First-principles data

Crystal, Symmetry, Theory, Remark, E_form [eV per atom], experiment
SiSe2, C222_1, BEEF-vdW, -, -0.3, "SiSe2 (phase not stated): formation enthalpy = -177.6 kJ/mol (single crystal, 298.15 K, fluorine combustion calorimetry)"
Sc8Mn3SnN2 (scandium manganese tin nitride), Amm2, HSE06 hybrid DFT, doubtful: it includes the strain energy of another functional's geometry, -0.6, -